DFT results

hexagonal tantalum molybdenum sulfide TaMo3S8 in P-6m2, substitutional Re on the Mo site (site 1 of 2), 1 in 9
functional: PBE
density of electronic states g(E) within roughly 0.4 eV on either side of the Fermi level: 0.293 states/eV per atom

hexagonal tantalum niobium carbide TaNbC2 in P-6m2, (11-20) facet, 5.6 Å film
functional: PBE
mean NN distance: 2.086 angstrom
separation of the film's two opposite outermost atomic planes: 4.136 angstrom
minimum interatomic distance: 2.039 angstrom